## potassium indium sulfide KInS2 (P3m1)
PBEsol results
formation energy from the elements: -0.8 eV/atom

## LuZr3Al8 intermetallic (P3m1)
PET-OMat-S (machine-learned potential) results
formation energy from the elements: -0.5 eV/atom

## Zr2VAl3 (R-3m), +2.4% uniaxial strain along [0001]
PBEsol results
remark: without LO-TO splitting
highest phonon wavenumber at q = 0 (without LO–TO splitting): 471 cm-1

## Sc6CoPtCu4 intermetallic (C2/m)
PBEsol results
avg. distance from Co to its 8 NNs: 2.746 Å
avg. distance from Pt to its 8 NNs: 2.767 Å

## Y2Rh3Cu intermetallic (R-3m)
OFR2 results
computed band gap Eg: 0.0 eV

## stannite Ag2CdSnSe4, under biaxial strain of +3% in the (110) plane
r2SCAN results
V/N: 29 Å3/atom

## Ni3Au3Ag2 intermetallic (Fmm2)
r²SCAN+SOC results
remark: doubtful
net magnetic moment μ: 0.2 μB per atom

## Zr2MnFeRu4 intermetallic (I4/mmm)
r²SCAN+rVV10 results
V/N: 15 Å3/atom

## AuGa7 intermetallic (Fm-3m)
HSE12 results
computed band gap Eg: 0.0 eV

## ordered Hf0.75Zr0.25Ge (Cm)
r2SCAN results
V/N: 18 Å3/atom

## Mg2Pd2Zn intermetallic (Immm)
r2SCAN results
formation energy from the elements: -0.6 eV/atom

## NbCoCu4 (F-43m)
r2SCAN results
V/N: 12 Å3/atom